formula; theory; result
the gas-phase oxidative addition NbHCp2 + CH3OH → NbH2(CH3O)Cp2; ωB97M-V//ωB97X-D3(BJ); "Eckart tunneling factor at the highest transition state (100 °C, singlet path) 3.2; Eckart tunneling factor at the highest transition state (200 °C, singlet path) 2; Eckart tunneling factor at the highest transition state (300 °C, singlet path) 1.6; Eckart tunneling factor at the highest transition state (400 °C, singlet path) 1.4"
gas-phase formation of Ge(OCH3)4 and HCl from GeCl(OCH3)3 and CH3OH by protonolysis; ωB97M-V//ωB97X-D3(BJ); "Eckart tunneling factor at the highest transition state (100 °C) 1; Eckart tunneling factor at the highest transition state (200 °C) 1; Eckart tunneling factor at the highest transition state (300 °C) 1; Eckart tunneling factor at the highest transition state (400 °C) 1"